With r2SCAN, we obtain for NbRu2Al [P4/mmm, tetragonal] a lowest q = 0 optical phonon frequency ν_opt (minus sign if imaginary) of 160.6 cm-1.
Calculations on InGa3TeSe3 [P3m1] (+3% uniaxial strain along [11-20], other dimensions held) with r2SCAN+D4 yield a strain energy per atom of 6.101 meV atom⁻¹ and a uniaxial stress (tension positive) of 2.299 GPa.